GGA-PBEsol run on intermetallic CoPd3 in Pmmn, #59, up-up-down-down antiferromagnetic order finished: average nearest-neighbour interatomic distance = 2.656 Å
HSE06+D3 run on C6H6N4O2 in P-1, #2, (001) biaxial strain, ε_∥ = +3%, ε_⊥ = 0 finished: average nearest-neighbour interatomic distance = 1.150 Å, shortest N nearest-neighbour distance = 1.011 Å, longest N–X distance (X = first-shell neighbor) = 1.336 Å
GGA-PBEsol run on intermetallic AuCu5Sn6 in C2/m, #12, [001], [010] shear strain component = +6.75% finished: average nearest-neighbour interatomic distance = 2.575 Å, shortest Cu nearest-neighbour distance = 2.483 Å, longest Cu–X distance (X = first-shell neighbor) = 2.838 Å
r2SCAN+D3(BJ) run on SrIn2O4 (strontium indium oxide) in R-3m, #166, in the SrBi2O4 lattice finished: average nearest-neighbour interatomic distance = 2.208 Å, average distance from the In site to the atoms in its nearest-neighbour shell = 2.057 Å